DFT results

Ce₂O₆Sn in P3̄m1, No. 164 / MACE-MPA-0+D3(BJ) (machine-learned potential) / minimum optical phonon frequency ω_min at the Γ point (imaginary modes negative): 100.3 cm^-1
HfO₈Si₂Zr in I4̄m2, No. 119, +2% biaxial strain parallel to (110) / MACE-MPA-0 (machine-learned potential) / mean atomic volume: 11.4 A^3/atom